Simulation summary

r2SCAN+rVV10 predicts that the (100) facet of ZnAl2S4 (space group I-4) has a surface energy of 0.84 J/m². r2SCAN gives the (110) surface of Mo3PdPtN (space group P213) a surface energy of 2.70 J/m². r2SCAN gives the (401) facet of LaPd3Sb2 (space group C2/m) a surface energy of 0.96 J/m². r2SCAN+rVV10 predicts that the (33-1) surface of MgZn2Te3 (space group Cc) has a surface energy of 0.44 J/m². r2SCAN gives the (20-1) surface of HfZr5C5 (space group C2/m) a surface energy of 1.85 J/m². r2SCAN gives the (111) facet of TiCdAl2 (space group P4/mmm) a surface energy of 1.30 J/m². r2SCAN+rVV10 gives the (20-1) surface of Pb5Bi4 (space group C2/m) a surface energy of 0.47 J/m². r2SCAN gives the (10-11) facet of hcp Sc a surface energy of 1.30 J/m².